{"formula": "wurtzite GaN", "sg": "P63mc", "case": "Cd on Ga's site next to a vacancy of Ga, net spin 2 μB at charge +2 and 1 μB at charge +1", "xc": "DD-r²SCAN", "remark": "the same atoms are lower as another defect; such barriers missed their lab check, and real ones can be far lower", "ΔE_b for e⁻ capture (Marcus), initial charge state +2 [eV]": 1.72, "Marcus barrier height for hole trapping at the defect with charge +1 [eV]": 0.01}
{"formula": "clean (001) face of TiSi2 in the C54 structure", "case": "C atom (in CH3AlCl2; bonded to 3 H and Al, and to Ti of the surface) of reacted AlMeCl2 (inserted into a surface bond), coverage 0.64 per nm²", "xc": "r²SCAN ΔSCF on r²SCAN+rVV10 geometries", "remark": "not checked against measurements; the thin slab distorts; the surface is metastable, as it has a lower form; other products may be lower", "core-level C 1s binding-energy shift (relative to C bonded to 3 H and Al in gaseous AlMeCl2, after adding the adsorbate-free surface's work function) [eV]": -2.57, "initial-state part of the C 1s shift (relative to C bonded to 3 H and Al in gaseous AlMeCl2, after adding the adsorbate-free surface's work function) [eV]": 0.18, "final-state (screening) part of the C 1s shift (relative to C bonded to 3 H and Al in gaseous AlMeCl2, after adding the adsorbate-free surface's work function) [eV]": -2.75}
{"formula": "Ga2O3 in the amorphous phase", "case": "Ga atom (bonded to 4 O; 2.40 Å from the defect) at interstitial H (charge -1; as a hydroxyl; nearest metals Ga at 2.4 Å, Ga at 2.4 Å, Ga at 2.9 Å, Ga at 3.3 Å and Ga at 3.4 Å)", "xc": "DFT (r2SCAN)", "remark": "not checked against measurements; a learned potential made the glass; metals trap two of the electrons; includes a lasting rearrangement of the glass; without the cell's charged background, about 0.2 eV higher per unit of positive charge; with the core hole its sign may differ", "Ga 1s binding energy shift without final-state effects, relative to the Ga average in the defect-free film [eV]": 0.34, "ΔE_B(Ga 1s, initial state) with respect to the same site in the defect-free cell [eV]": 0.47}
{"formula": "Cl substituting for O in a stack of amorphous Ta2O5 sandwiched between TiN(001) electrodes, with 5.2 nm⁻² of excess O", "case": "2.2 Å from the electrode's outer plane at interface 1, at a site bonded to 1 Ta + 1 Ti, 8.6×10¹³ per cm²", "xc": "DFT (PBEsol)", "remark": "one site in one model", "Bader electron transfer from the defect to the electrode": 0.37, "Bader charge of the Cl atom [e]": -0.58}
{"formula": "Si2N2O", "sg": "Cmc21", "case": "B on Si's site next to N on O's site, charge -1, spin 1/2, about C1 symmetry, nucleus: N with 1 B at 1.60 Å and 2 Si at 1.71 Å, 2.52 Å from the atom with the most spin", "xc": "r²SCAN on HSE06 geometries", "remark": "in a test radical the isotropic part was over 25% off the all-electron value", "isotropic part of the nitrogen-14 hyperfine tensor [MHz]": 6.09, "dipolar hyperfine coupling T of ¹⁴N (A∥ = A_iso + 2T) [MHz]": 2.56}
{"formula": "α-cristobalite SiO2(101) with 4.9 single silanols per nm²", "case": "band of the Hf-O stretch of OH bonded to Hf (mixed with the bend of OH bonded to Hf; the 3rd highest in wavenumber of 3 such; 2 modes per cell) at the reacting site before the step Hf-O-H* + SiCl4 → Hf-O-SiCl3* + HCl (earlier: HfCl4 binds at O-H and loses Cl as HCl, then H2O replaces the grafted group's Cl with OH, releasing HCl (three times)), 1.6 nm² cell", "xc": "rev-vdW-DF2", "remark": "not checked against measurements", "IR intensity per cell with the field normal to the surface [km/mol]": 6.2}
{"formula": "amorphous In-Ga oxide (In:Ga = 1:1)", "case": "O atom (bonded to 1 In and 2 Ga at 1.90 to 2.13 Å), defect-free, quenched sample 5", "xc": "HSE06 on r²SCAN geometries", "remark": "such values missed their lab check; a learned potential made the glass", "¹⁷O quadrupolar coupling constant C_Q [MHz]": 4.09}
{"formula": "gaseous Ni(CO)2(PF3)", "case": "name: dicarbonyl(trifluorophosphine)nickel", "xc": "G0W0@ωB97X-D3(BJ)//ωB97X-D3(BJ)", "remark": "not checked against measurements", "binding energy of the occupied level numbered 1 from the HOMO, degenerate sets counted once [eV]": 8.5, "binding energy of the occupied level numbered 2 from the HOMO, degenerate sets counted once [eV]": 8.6, "binding energy of the occupied level numbered 3 from the HOMO, degenerate sets counted once [eV]": 8.9, "binding energy of the occupied level numbered 4 from the HOMO, degenerate sets counted once [eV]": 13.1, "binding energy of the occupied level numbered 5 from the HOMO, degenerate sets counted once [eV]": 15.1, "binding energy of the occupied level numbered 6 from the HOMO, degenerate sets counted once [eV]": 15.9}
{"formula": "decomposition of WOCl4* to WCl4* + O* over silicon-terminated tetragonal WSi2(112) with preadsorbed tungsten (18.5 atoms/nm²)", "case": "1.24 nm² cell", "xc": "harmonic transition-state theory on optB88-vdW//rev-vdW-DF2", "remark": "the same calculation in rev-vdW-DF2 missed its lab check on clean surfaces' barriers; the barrier may be far too high, as the path may not begin at the reactant's lowest pose; the saddle has no imaginary mode on a rigid slab; the layer is metastable; may be too fast, as any rise to the separated fragments isn't counted; further bonds break past the saddle", "log10 of the reactive sticking coefficient at 300 °C": 0.0}
{"formula": "initially bare α-Al2O3(1-102), after adsorbing 6.6 HBr per nm²", "case": "1.22 nm² cell", "xc": "r²SCAN+rVV10", "remark": "a rebuilt layer, which a real surface needn't reach", "mean QTAIM (Bader) atomic charge of added H bonded to 1 O [e]": 0.62, "mean length of the H-O bonds formed by added H with O coordination number 1 [angstrom]": 0.988}
{"formula": "ZrO2(001) (monoclinic, hydroxylated, bridging OH at 7.5 nm⁻²)", "case": "O atom (in C5H7O2; bonded to C, and to Zr of the surface) of reacted acetylacetone (enol) (split into C5H7O2 (on Zr) and H (on O)), coverage 0.93 per nm²", "xc": "HSE06 ΔSCF on r²SCAN+rVV10 geometries", "remark": "not checked against measurements; other products may be lower", "O 1s XPS chemical shift from O bound to C in gas-phase acetylacetone (Hacac) [eV]": -0.97}
{"formula": "hexagonal zinc oxide", "sg": "P6_3mc, hexagonal", "case": "wurtzite structure, in compression along [10-10], other stresses relaxed", "xc": "HSE06 on r²SCAN geometries", "remark": "on a coarse k-mesh that may miss the band edges", "bandgap at the r2SCAN peak stress [eV]": 2.46}